{"formula": "rhombohedral InGaZnO4 (R3m) with Ta substituting for 25% of the In (3.1×10²¹ dopants per cm³)", "case": "Ga/Zn layer-ordered crystal, periodic neutral dopants, pristine r2SCAN cell, no SOC", "xc": "LAK on r2SCAN geometries", "remark": "the same calculation in HSE06 missed its lab check", "calculated carrier-induced bandgap shift at matched electron density (undoped host, uniform neutralising background) [eV]": 0.034, "blue shift of the absorption edge of the undoped host at the same electron concentration in jellium [eV]": 2.003, "conductivity effective mass of the undoped host with an equal electron concentration in jellium [m_e]": 0.644, "unscreened plasma energy E_p of the undoped host with an equal conduction-electron density on a uniform positive background [eV]": 2.56}
{"formula": "InAs (F-43m) with Sn on 3.7% of the In sites (6.6×10²⁰ cm⁻³)", "case": "periodic array of neutral dopants, at the undoped r2SCAN+rVV10 lattice, no spin-orbit coupling", "xc": "HSE06 on r2SCAN geometries", "remark": "this method missed its lab check", "calculated carrier-induced bandgap shift at matched electron density (undoped host, uniform neutralising background) [eV]": -0.038}
{"formula": "2H-WS2 (space group P63/mmc) with P replacing 1% of the S atoms (3.7×10²⁰ cm⁻³)", "case": "layered bulk, periodic dopants (q = 0), undoped r2SCAN+rVV10 cell, w/o SOC", "xc": "LAK on r2SCAN+rVV10 geometries", "remark": "the same calculation in HSE06 missed its lab check", "calculated band gap change of the undoped host at the same hole concentration in a jellium background [eV]": 0.002, "Drude effective mass of the pure host with as many valence-band holes on a homogeneous negative background [m_e]": 0.693, "unscreened Drude plasma frequency of the pure host with equivalent jellium-compensated hole doping [eV]": 0.856}
{"formula": "P-substituted Si3Ge (P-4m2 host, 2.08% P occupancy of the Si sites, 7.5×10²⁰ dopants per cm³)", "case": "ordered alloy, periodic array of neutral dopants, site beside 4 Si, at the undoped r2SCAN lattice, site symmetry -42m, no spin-orbit coupling", "xc": "r2SCAN", "remark": "the same calculation in HSE06 missed its lab check; another form is close in energy, and other methods may prefer it", "calculated carrier-induced bandgap shift at matched electron density (undoped host, uniform neutralising background) [eV]": -0.001}
{"formula": "In-site-doped InP (F-43m) with 3.1×10²⁰ Cd atoms per cm³ (1.56% of that sublattice)", "case": "neutral dopants in a periodic supercell, lattice constants fixed at the undoped r2SCAN+rVV10 values, without SOC", "xc": "LAK on r2SCAN geometries", "remark": "the same calculation in HSE06 missed its lab check", "calculated band gap change of the undoped host at the same hole concentration in a jellium background [eV]": 0.005, "optical bandgap increase of the undoped host with as many holes in a homogeneous neutralizing background [eV]": 0.213, "Drude effective mass of the pure host with as many valence-band holes on a homogeneous negative background [m_e]": 0.539, "unscreened Drude plasma frequency of the pure host with equivalent jellium-compensated hole doping [eV]": 0.886}
{"formula": "tin-doped P6₃mc GaN with 2.08% substitution on the gallium sublattice (9.2×10²⁰ dopant atoms/cm³)", "case": "neutral dopants in a periodic supercell, undoped r2SCAN lattice parameters, without SOC", "xc": "HSE06 on r2SCAN geometries", "remark": "this method missed its lab check", "calculated carrier-induced bandgap shift at matched electron density (undoped host, uniform neutralising background) [eV]": -0.102, "blue shift of the absorption edge of the undoped host at the same electron concentration in jellium [eV]": 1.250, "conductivity effective mass of the undoped host with an equal electron concentration in jellium [m_e]": 0.399, "unscreened plasma energy E_p of the undoped host with an equal conduction-electron density on a uniform positive background [eV]": 1.78}
{"formula": "InGaZnO4 (R3m) with Ta on 11.1% of the Ga sites (1.4×10²¹ cm⁻³)", "case": "crystal with Ga and Zn in separate layers, periodic array of neutral dopants, at the undoped r2SCAN lattice, no spin-orbit coupling", "xc": "HSE06 on r2SCAN geometries", "remark": "this method missed its lab check", "calculated carrier-induced bandgap shift at matched electron density (undoped host, uniform neutralising background) [eV]": -0.200, "blue shift of the absorption edge of the undoped host at the same electron concentration in jellium [eV]": 1.808, "conductivity effective mass of the undoped host with an equal electron concentration in jellium [m_e]": 0.593, "unscreened plasma energy E_p of the undoped host with an equal conduction-electron density on a uniform positive background [eV]": 2.52}
{"formula": "Ia-3 phase of In2O3 with tungsten incorporated at 3.12% of its indium sites (9.5×10²⁰ dopants per cm³)", "case": "periodic supercell, dopant charge state q = 0, site next to 6 O, undoped r2SCAN cell parameters, site point group 2, SOC not included", "xc": "LAK on r2SCAN geometries", "remark": "the same calculation in HSE06 missed its lab check; another form is close in energy, and other methods may prefer it", "calculated carrier-induced bandgap shift at matched electron density (undoped host, uniform neutralising background) [eV]": -0.006, "blue shift of the absorption edge of the undoped host at the same electron concentration in jellium [eV]": 1.180, "conductivity effective mass of the undoped host with an equal electron concentration in jellium [m_e]": 0.392, "unscreened plasma energy E_p of the undoped host with an equal conduction-electron density on a uniform positive background [eV]": 1.83}